## tetragonal Zn2BTaAs4 (space group I-4)
PET-MAD-S 1.6 (machine-learned potential) results
remark: without LO-TO splitting
highest-frequency Γ mode without LO–TO splitting: 545 1/cm